Calculated properties

1. Mg(0001) grown on TaB(111), coincidence cell 3: r2SCAN+rVV10 work of separation 2.38 J/m², shortest distance across 2.31 Å, contact potential -0.511 eV
2. Bi2Al4O9(010) grown on CuInS2(110): r2SCAN+rVV10 work of separation 0.412 J/m², shortest distance across 2.12 Å, interface dipole -1.59 eV
3. FeNi3(111) grown on Cu3Al(001): r2SCAN+rVV10 work of separation 3.85 J/m², shortest distance across 2.41 Å, contact potential 0.276 eV
4. MoP(0001) grown on hexagonal CuAlO2(10-10): r2SCAN+rVV10 (remark: this method failed a lab check: work of separation) work of separation 2.13 J/m²
5. Sc2Se3(001) grown on Y2SiO5(20-1): r2SCAN+rVV10 work of separation 1.05 J/m², shortest distance across 1.97 Å, interface dipole 1.06 eV
6. ZnSiO3(100) grown on Ge4As2Te7(0001): r2SCAN+rVV10 work of separation 0.518 J/m², shortest distance across 2.63 Å, interface dipole 0.934 eV
7. KMnF3(110) grown on GaSb(110), coincidence cell 2: r2SCAN+rVV10 work of separation 0.706 J/m², shortest distance across 2.03 Å, interface dipole -1.03 eV
8. Fm-3m PbTe(110) on P3121 BaZnO2(10-10): r2SCAN+rVV10 work of separation 0.884 J/m², shortest distance across 2.33 Å, interface dipole 0.637 eV
9. HfB2(10-11) grown on TiN(100): r2SCAN+rVV10 work of separation 2.07 J/m², shortest distance across 2.38 Å, contact potential 1.55 eV
10. BaSe(100) grown on GaAs(110): r2SCAN+rVV10 work of separation 0.337 J/m², shortest distance across 2.51 Å, interface dipole -1.08 eV
11. Rh(110) grown on Pd3B(001): r2SCAN+rVV10 work of separation 3.61 J/m², shortest distance across 2.10 Å, contact potential -0.485 eV
12. Dy2O3(110) grown on InGaAs2(100) [zincblende (110)], coincidence cell 2: r2SCAN+rVV10 work of separation 0.708 J/m², shortest distance across 2.17 Å, interface dipole -1.67 eV
13. P63/mmc MgMoN2(0001) on Fm-3m RbBr(100): r2SCAN+rVV10 work of separation 0.428 J/m², shortest distance across 2.59 Å, interface dipole 2.31 eV
14. C2/c Y2SiO5(10-1) on P-4m2 InGaSb2(100) [zincblende (110)], fit 2: r2SCAN+rVV10 work of separation 0.740 J/m², shortest distance across 1.95 Å, interface dipole -0.877 eV
15. orthorhombic BaTiO3(010) grown on hexagonal Si3N4(10-10): r2SCAN+rVV10 work of separation 1.67 J/m², shortest distance across 1.63 Å, interface dipole -1.20 eV
16. TiAl(101)/LaAlO3(10−10) interface: r2SCAN+rVV10 (remark: this method failed a lab check: a work of adhesion's change between two substrates) work of separation 1.54 J/m², work of adhesion (at most twice the metal's surface energy) 1.54 J/m², contact angle 104 degrees
17. MgTe(10-10) grown on SrTiO3(100), coincidence cell 2: r2SCAN+rVV10 work of separation 0.932 J/m², shortest distance across 2.02 Å, interface dipole 1.70 eV
18. P42/ncm AuBr(001) on P63mc CdBr2(0001): r2SCAN+rVV10 work of separation 0.178 J/m², shortest distance across 3.47 Å, interface dipole 0.0187 eV
19. InS(010) grown on hexagonal CdS(10-10): r2SCAN+rVV10 work of separation 0.640 J/m², shortest distance across 2.54 Å, interface dipole 0.529 eV
20. tetragonal MoO2(100) grown on MgGeP2(100): r2SCAN+rVV10 (remark: this method failed a lab check: work of separation) work of separation 1.42 J/m²
21. P63/mmc MnSb(10-10) on Cmc21 ZrGeTe4(010): r2SCAN+rVV10 (remark: this method failed a lab check: work of separation) work of separation 0.451 J/m²
22. In6WO12(11-20) grown on Cs2HgO2(001): r2SCAN+rVV10 work of separation 0.863 J/m², shortest distance across 2.10 Å, interface dipole 2.82 eV
23. P31c Ge3N4(10-10) on P-4m2 InGaP2(100) [zincblende (110)]: r2SCAN+rVV10 work of separation 2.40 J/m², shortest distance across 1.68 Å, interface dipole -0.404 eV
24. Fm-3m NaCl(110) on Fd-3m ZnAl2S4(110): r2SCAN+rVV10 work of separation 0.472 J/m², shortest distance across 2.20 Å, interface dipole -0.628 eV